First-principles data

formula; space group; case; method; remark; energy of substitution [eV]
lutetium orthovanadate; No. 15; substitutional Ru impurity at the Lu site (Ru_Lu), 1 out of 4; r²SCAN; -; 9.7
ruthenium dinitride; No. 58; substitutional Ni impurity at the Ru site (Ni_Ru), 1 out of 8; optB86b-vdW; doubtful: it includes the strain energy of another functional's geometry; 0.1
NbPdSi; No. 62; substitutional Ni impurity at the Pd site (Ni_Pd), 1 out of 8; r2SCAN+rVV10; -; 0.0
ordered Na0.625Li0.375; No. 229; substitutional Hf impurity at the Na site (Hf_Na) (next to 8 Na), 1 out of 20; OFR2; doubtful: the cell isn't fully relaxed; 3.4
Cd2HgSeTe2; No. 156; substitutional Cl impurity at the Se site (Cl_Se) (site 1 of 2), 1 out of 6; PET-OMAD-S (machine-learned potential); -; -0.1
Mg3YPd4; P4/mmm; Lu substituting for Y, 1 in 4; LAK; doubtful: it includes the strain energy of another functional's geometry; -0.2
Co2AlSi; No. 225; substitutional As impurity at the Si site (As_Si), 1 out of 8; SevenNet-0 (machine-learned potential); -; 1.3
Ag2HgSiSe3Te; No. 8; substitutional Sb impurity at the Se site (Sb_Se) (site 2 of 2), 1 out of 12; optPBE-vdW; doubtful: it includes the strain energy of another functional's geometry; 1.1
gadolinium tetraboride; No. 127; substitutional Ga impurity at the B site (Ga_B) (site 3 of 3), 1 out of 32; r²SCAN; -; 3.0
NiCu2Sn4; No. 166; substitutional Fe impurity at the Cu site (Fe_Cu), 1 out of 8; MACE-MPA-0 (machine-learned potential); -; 0.3
Cr3Si-type Nb3Pt; -; substitutional Al impurity at the Nb site (Al_Nb), 1 out of 24; PET-MAD-S 1.6 (machine-learned potential); -; -0.5
Sb2Se2Te; R-3m; Ni substituting for Sb, 1 in 26; PET-OMat-S (machine-learned potential); doubtful: it includes the strain energy of another functional's geometry; 0.9
Nb2W2S5Se3; P1; Cl substituting for Se (site 1 of 3), 1 in 6; r²SCAN; doubtful: it includes the strain energy of another functional's geometry; 0.5
MgNi2Si2; No. 139; substitutional In impurity at the Si site (In_Si), 1 out of 10; optB88-vdW; doubtful: it includes the strain energy of another functional's geometry; 1.4
Co2Al5; P63/mmc; V substituting for Al (next to 6 Al and 6 Co), 1 in 20; r²SCAN; -; 0.7
MgHg3Zn2Te6; No. 156; substitutional Al impurity at the Hg site (Al_Hg) (site 1 of 3), 1 out of 9; r²SCAN; doubtful; -0.1
Ta2GaC MAX phase; P63/mmc; Y substituting for Ta, 1 in 16; r2SCAN+SOC; -; 0.3
YbAu4; No. 12; substitutional In impurity at the Au site (In_Au), 1 out of 24; HSE06; doubtful: it includes the strain energy of another functional's geometry; -0.2
MnAl6; No. 63; substitutional Sb impurity at the Al site (Sb_Al) (site 1 of 3), 1 out of 24; rMS-RPBEl; doubtful: it includes the strain energy of another functional's geometry; 0.8
Ti3TaAl2C2; No. 156; substitutional Ag impurity at the Ti site (Ag_Ti) (site 2 of 3), 1 out of 12; SOGGA; doubtful: it includes the strain energy of another functional's geometry; 3.9
Au; Im-3m; Sn substituting for Au, 1 in 54; r²SCAN; -; 0.2
PbSnSe2; No. 166; substitutional Br impurity at the Se site (Br_Se) (next to 6 Pb), 1 out of 16; GGA-PBEsol; -; 0.0
TaRuCoAl; No. 216; substitutional Ir impurity at the Co site (Ir_Co), 1 out of 8; GGA-PBEsol; -; -0.6
YCu3Ga2; No. 194; substitutional Si impurity at the Ga site (Si_Ga), 1 out of 12; PET-MAD-S 1.6 (machine-learned potential); -; -0.3